Calculated properties

At the r2SCAN+rVV10 level, C6H28As4N2O20Zn4 [P-1] shows a volume of 8.7 Å³/atom.

At the r2SCAN level, NiPt [Pmmm] shows a N(E_F) with SOC of 1.13 per eV per atom and a binding energy per atom relative to free atoms (SOC included) of 4.92 eV/atom.

In experiments on Bi2Se3 (R-3m), the electron mass is 0.155 m_e. According to r2SCAN+rVV10, Bi2Se3 [P21/m] has an electron effective mass m* of 0.20 m₀.

According to r2SCAN+rVV10, fibrous red P [P-1] has an elastic constant C11 of 29.8 GPa, an elastic constant C12 of 27.7 GPa, an elastic constant C13 of 5.8 GPa, an elastic constant C22 of 118 GPa, an elastic constant C23 of 6.9 GPa and an elastic constant C33 of 28.8 GPa.

At the r2SCAN level, Bi2AmO4Br [P4/mmm] shows a nearest-neighbour bond length d(Bi–O) of 2.24 angstrom, a nearest-neighbour bond length d(Am–O) of 2.45 angstrom and a nearest-neighbour bond length d(Bi–Br) of 3.50 angstrom.

According to r2SCAN, La3IrAu2 [C2/m] has a real relative permittivity (n² − k²) at 633 nm of -17 and an imaginary permittivity ε″ at 633 nm of 13.

At the r2SCAN level, Ba2BiPdO6 [C2/m] shows an average atomic basin volume of barium from Bader analysis of 23.2 Å3, an average atomic basin volume of bismuth from Bader analysis of 13.3 Å3, an average atomic basin volume of palladium from Bader analysis of 16.8 Å3 and an average atomic basin volume of oxygen from Bader analysis of 14.2 Å3.

At the r2SCAN level, HfMn2Al5 [I4/mmm] shows a DOS at E_F of 0.33 per eV per atom.

At the r2SCAN level, LaRhPtSn2 [P4/nmm] shows a real relative permittivity (n² − k²) at 633 nm of -0.57 and an imaginary permittivity ε″ at 633 nm of 20.

According to r2SCAN+rVV10, SbS2 [P21] has a nearest-neighbour S–S distance of 2.06 angstrom and a nearest-neighbour bond length d(Sb–S) of 2.44 angstrom.

According to HSE06, CdGaAlTe4 [I-4] has a computed energy band gap of 1.99 eV.

According to r2SCAN+U, Ba2NpI8 [C2/m] has a nearest-neighbour bond length d(Np–I) of 3.00 angstrom and a nearest-neighbour bond length d(Ba–I) of 3.32 angstrom.

At the r2SCAN level, Mg6RhSn2 [P-62m] shows a ratio of absorption cross-section to particle volume for a small sphere suspended in water at wavelengths of 400 to 700 nm of 12 μm²/μm³ and a ratio of absorption cross-section to particle volume for a small sphere suspended in water at wavelengths of 700 to 1350 nm of 4.1 μm²/μm³.

At the r2SCAN+U+rVV10 level, K3TlFe2Cl9 [Cm] shows an electron effective mass m* of 3.40 m₀.

According to r2SCAN+U, NaMnGe2O6 [C2/c] has a mean Mn spin moment together with the spin it induces in its surroundings of 4 μB.

According to r2SCAN+rVV10, Ba3MnThS6 [R-3c] has an effective mass of conduction electrons within the a–b plane of 6.1 m₀ and an electron effective mass m_e* along the c direction of 3.2 m₀.